At the r2SCAN+rVV10 level, C$_{16}$H$_{16}$ClMnN$_{2}$O$_{3}$ (No. 4) shows a mean atomic spin moment of manganese including its induced spin density of 4 Bohr magnetons.
According to r²SCAN, GdO$_{2}$ (No. 12) has a mean atomic spin moment of gadolinium including its induced spin density of 7 Bohr magnetons.
According to r²SCAN, La$_{5}$FeRe$_{3}$O$_{16}$ (No. 2) has a mean atomic spin moment of iron including its induced spin density of 4.04 Bohr magnetons.
According to r2SCAN+U, NaHf$_{2}$VF$_{11}$ (No. 12) has a mean atomic spin moment of vanadium including its induced spin density of 3 Bohr magnetons.
At the r²SCAN level, patrónite (VS$_{4}$) shows a mean atomic spin moment of vanadium including its induced spin density of 0.61 Bohr magnetons.
According to r2SCAN+U, Ac$_{2}$ZnCoO$_{6}$ (No. 225) has a mean atomic spin moment of cobalt including its induced spin density of 1 Bohr magnetons.
According to r²SCAN, NiPdPtGa (No. 216) has a mean atomic spin moment of nickel including its induced spin density of 0.52 Bohr magnetons.
According to r²SCAN, RhPt2Au (P4/mmm) has a mean atomic spin moment of rhodium including its induced spin density of 1.18 Bohr magnetons and a mean atomic spin moment of platinum including its induced spin density of 0.36 Bohr magnetons.
According to r2SCAN+U+rVV10, CdMn2Cl6 (P-31m) has a mean atomic spin moment of manganese including its induced spin density of 5 Bohr magnetons.
At the r2SCAN+U level, NaFe(SeO$_{4}$)$_{2}$ (No. 12) shows a mean atomic spin moment of iron including its induced spin density of 5 Bohr magnetons.
According to r²SCAN, NdFe2Si2 (neodymium iron silicide) (I4/mmm, no. 139) has a mean atomic spin moment of iron including its induced spin density of 2.54 Bohr magnetons.
At the r²SCAN level, CrTiV$_{2}$O$_{6}$ (No. 146) shows a mean atomic spin moment of chromium including its induced spin density of 2.83 Bohr magnetons.
At the r²SCAN level, NiAuGa$_{2}$Te$_{4}$ (No. 82) shows a mean atomic spin moment of nickel including its induced spin density of 0.90 Bohr magnetons.
According to r²SCAN, LaSc$_{2}$Zn$_{3}$ (No. 123) has a mean atomic spin moment of lanthanum including its induced spin density of 0.50 Bohr magnetons.
According to r2SCAN+U, Mg$_{3}$FeO$_{4}$ (No. 12) has a mean atomic spin moment of iron including its induced spin density of 4 Bohr magnetons.
According to r²SCAN, CuMgMn$_{4}$O$_{8}$ (No. 1) has a mean atomic spin moment of copper including its induced spin density of 0.90 Bohr magnetons.
At the r²SCAN level, NaPd(SO$_{4}$)$_{2}$ (No. 12) shows a mean atomic spin moment of palladium including its induced spin density of 1 Bohr magnetons.
At the r2SCAN+rVV10 level, GdAgSe$_{2}$ (No. 109) shows a mean atomic spin moment of gadolinium including its induced spin density of 7 Bohr magnetons.
According to r²SCAN, LaScZn$_{2}$ (No. 225) has a mean atomic spin moment of scandium including its induced spin density of 0.39 Bohr magnetons.
At the r²SCAN level, Sr$_{2}$NiRh (No. 38) shows a mean atomic spin moment of nickel including its induced spin density of 0.36 Bohr magnetons and a mean atomic spin moment of rhodium including its induced spin density of 0.17 Bohr magnetons.
According to r²SCAN, Co$_{2}$ZnAl (No. 123) (remark: With all its spins parallel, the crystal lies 13 meV per spin above this order in r2SCAN, which is far less than in the model. So its spins don't follow the model, and none of these values can be relied on) has a mean atomic spin moment of cobalt including its induced spin density of 0.61 Bohr magnetons.
According to r2SCAN+U, CdCoGe2O6 (C2/c) has a mean atomic spin moment of cobalt including its induced spin density of 3 Bohr magnetons.
At the r²SCAN level, GdY(PO$_{4}$)$_{2}$ (No. 119) shows a mean atomic spin moment of gadolinium including its induced spin density of 7 Bohr magnetons.
According to r2SCAN+U, Mg2FeMoO6 (magnesium iron molybdenum oxide) (P1, no. 1) (remark: Some of its fitted couplings may be false, so none of these values can be relied on) has a mean atomic spin moment of iron including its induced spin density of 4 Bohr magnetons.